Compound  Space group  Case  Functional  Remark  Result
ordered Sn0.5Ge0.5Se0.5Te0.5  R3m, no. 160  (11-20) surface plane, slab thickness = 6.3 Å  HSE06@PBE  -  ionization potential 4.73 eV
ordered TaAs1.5P0.5  Cm, no. 8  (010) surface plane, slab thickness = 10.0 Å  PBEsol  -  mean distance to the nearest neighbour 2.525 Å; distance between the film's outermost nuclei 8.582 Å; shortest distance between two atoms 2.411 Å
B4AlSb2As3  Imm2  -  PBE  -  mean distance from As to its 3 nearest neighbours 2.175 Å
NiCu  Pm-3m, no. 221  (110) surface plane, slab thickness = 7.9 Å  PBEsol  -  computed band gap 0.00 eV
fcc aluminum  -  neutral Al_i, cell size N_atoms = 36  PBEsol  -  largest shift of a host atom 1.153 Å
BaTiO3  Amm2  neutral O interstitial, under +2.4% of biaxial strain in the (001) plane, 30-atom cell  LDA  -  largest shift of a host atom 0.625 Å
Zr2NbCN2  Imm2, no. 44  -  r2SCAN  -  lattice constant a 3.231 Å; lattice constant b 4.560 Å; lattice constant c 9.697 Å; density 7.331 g/cm³; mean distance to the nearest neighbour 2.247 Å; shortest distance between two atoms 2.202 Å
In2GaSb3  P3m1, no. 156  neutral V_In (site 2 of 2), 24-atom host supercell, chemical potentials taken from the elemental phases  r2SCAN+D4  doubtful: it includes the strain energy of another functional's geometry  formation energy 2.74 eV